Computed values

## tetragonal lanthanum antimonide (P4/mmm, tetragonal), in the PuSb lattice
WC results
density of states within about 0.2 eV of the Fermi level: 0.763 states/eV per atom
mean Fermi velocity: 3.775 10⁵ m/s

## orthorhombic TaPb₂ (Fddd, orthorhombic)
PET-OMAD-S (machine-learned potential) results
remark: without LO-TO splitting
highest zone-center phonon frequency: 165 cm-1

## orthorhombic Cu₂ZnSnSeTe₃ (Ama2, orthorhombic)
vdW-DF-cx results
remark: doubtful: it includes the strain energy of another functional's geometry
formation energy: -0.10 eV/atom

## rhombohedral Y₂C₃N₆ (R3̄c, rhombohedral), under biaxial strain of +3.6% in the (0001) plane, other dimensions fixed
PET-OMat-S (machine-learned potential) results
energy relative to the unstrained cell: 15.96 meV/atom
mean in-plane stress, positive in tension: 4.073 GPa

## rhombohedral BaPdCl₆ (R3̄m, rhombohedral)
r²SCAN+D3(BJ) results
calculated smallest direct gap: 0.857 eV

## tetragonal FePtNiCu (I4̄m2, tetragonal), in the FePtPdCu lattice
vdW-DF2 results
calculated band gap: 0.00 eV

## orthorhombic Pt₆GeSi₂ (Cmmm, orthorhombic)
r2SCAN results
volume: 15.9 Å³/atom

## orthorhombic ordered Cd₂Se₀.₅S₀.₅Po (Aem2, orthorhombic)
HISS results
remark: doubtful: it includes the strain energy of another functional's geometry
energy relative to the I-4 order: 1.506 meV/atom